With HSE06 on r²SCAN geometries, we obtain for an O atom (bonded to 1 In, 1 Ga and 1 Zn; 2.44 Å from the defect) at interstitial H (charge -1; as a hydroxyl; nearest metals In at 2.5 Å, In at 2.7 Å, Zn at 2.7 Å, In at 2.7 Å and In at 2.9 Å) in InGaZnO4 in a low-density amorphous state at 5.53 g/cm³ (remark: such values missed their lab check; a learned potential made the glass; metals trap two of the electrons, and in HSE06 such forms are almost never as stable as charge +1; includes a lasting rearrangement of the glass) a quadrupole coupling C_Q of ¹⁷O of -5.38 MHz.